Computed values

## bare rutile TiO2(110), ordered monolayer of the carboxylic acid C7H5F9O2 (R-COOH → RCOO* + H*, R = 1H,1H,2H,2H-perfluorohexyl, H* on a surface anion), 2.61 molecules per nm², 1 per cell
rev-vdW-DF2 results
remark: this kind of calculation missed its lab check; sensitive to the slab's thickness; such tilts were far too large
off-normal tilt of the molecular chains: 57 deg

## bare AlN(10-10), ordered monolayer of the carboxylic acid C13H26O2 (R-COOH → RCOO* + H*, R = dodecyl, H* on a surface anion), 3.24 molecules per nm², 1 per cell
rev-vdW-DF2 results
remark: this kind of calculation missed its lab check; such tilts were far too large
off-normal tilt of the molecular chains: 52 deg

## bare (111)-oriented aluminum surface, ordered monolayer of the carboxylic acid C7HF5O2 (R-COOH → RCOO* + ½ H2, R = pentafluorophenyl), 2.9 molecules/nm², 1 per cell
rev-vdW-DF2 results
remark: this kind of calculation missed its lab check; such tilts were far too large
off-normal tilt of the molecular chains: 22 deg

## bare (110)-oriented copper surface, ordered monolayer of the thiol C10H5F17S (R-SH → RS* + ½ H2, R = 1H,1H,2H,2H-perfluorodecyl), 2.79 molecules/nm², 1 per cell
rev-vdW-DF2 results
remark: this kind of calculation missed its lab check; without the metal adatoms that real thiolates bind; such tilts were far too large
off-normal tilt of the molecular chains: 48 deg

## bare (111)-oriented rhodium surface, ordered monolayer of the thiol C11H25NS (R-SH → RS* + ½ H2, R = 11-aminoundecyl), 4.02 molecules/nm², 1 per cell
rev-vdW-DF2 results
remark: this kind of calculation missed its lab check; such tilts were far too large
off-normal tilt of the molecular chains: 46 deg

## bare (0001)-oriented titanium surface, ordered monolayer of the amine C10H6F17N (R-NH2 → RNH2*, R = 1H,1H,2H,2H-perfluorodecyl), 2.25 molecules/nm², 1 per cell
rev-vdW-DF2 results
remark: this kind of calculation missed its lab check; r2SCAN+rVV10's magnetism here may be an artefact; such tilts were far too large; without spin, though the layer may be magnetic
off-normal tilt of the molecular chains: 56 deg

## Ge(111), with one H on each top Ge atom, ordered monolayer of the alkene C20H40 (Ge-H* + R-CH=CH2 → Ge-CH2CH2R*, R = octadecyl), 3.61 molecules per nm², 1 per cell
rev-vdW-DF2 results
remark: this kind of calculation missed its lab check; such tilts were far too large
off-normal tilt of the molecular chains: 52 deg

## β-Si3N4(0001) with 6.0 OH and 6.0 NH per nm², ordered monolayer of the aminosilane C11H19NSi (O-H* + R-SiMe2(NMe2) → O-SiMe2R* + HNMe2, R = benzyl), 2 molecules per nm², 1 per cell
rev-vdW-DF2 results
remark: this kind of calculation missed its lab check; such tilts were far too large
off-normal tilt of the molecular chains: 29 deg

## bare RuAl(110), ordered monolayer of the carboxylic acid C12H24O2 (R-COOH → RCOO* + ½ H2, R = undecyl), 3.99 molecules per nm², 1 per cell
rev-vdW-DF2 results
remark: this kind of calculation missed its lab check; r2SCAN+rVV10's magnetism here may be an artefact; such tilts were far too large
off-normal tilt of the molecular chains: 44 deg

## pristine tetragonal W$_{2}$N (001), isostructural with β-Mo$_{2}$N, ordered monolayer of the thiol C8H18S (R-SH → RS* + ½ H2, R = octyl), 5.46 molecules/nm², 1 per cell
rev-vdW-DF2 results
remark: this kind of calculation missed its lab check; such tilts were far too large
off-normal tilt of the molecular chains: 22 deg

## uncovered (110) surface of SnO$_{2}$ with the rutile structure, ordered monolayer of the carboxylic acid C12H24O3 (R-COOH → RCOO* + H*, R = 11-hydroxyundecyl, H* on a surface anion), 2.33 molecules/nm², 1 per cell
rev-vdW-DF2 results
remark: this kind of calculation missed its lab check; sensitive to the slab's thickness; such tilts were far too large
off-normal tilt of the molecular chains: 67 deg

## clean ZrN(100), ordered monolayer of the amine C4H11N (R-NH2 → RNH2*, R = butyl), 3.18 molecules/nm², 1 per cell
rev-vdW-DF2 results
remark: this kind of calculation missed its lab check; such tilts were far too large
off-normal tilt of the molecular chains: 72 deg

## bare (111)-oriented platinum surface, ordered monolayer of the carboxylic acid C12H22O2 (R-COOH → RCOO* + ½ H2, R = undec-10-enyl), 3.75 molecules/nm², 1 per cell
rev-vdW-DF2 results
remark: this kind of calculation missed its lab check; such tilts were far too large
off-normal tilt of the molecular chains: 47 deg

## bare (110)-oriented niobium surface, ordered monolayer of the carboxylic acid C13H26O2 (R-COOH → RCOO* + ½ H2, R = dodecyl), 4.34 molecules/nm², 1 per cell
rev-vdW-DF2 results
remark: this kind of calculation missed its lab check; such tilts were far too large; a carboxylate has bent over, and binds through its carbon too
off-normal tilt of the molecular chains: 38 deg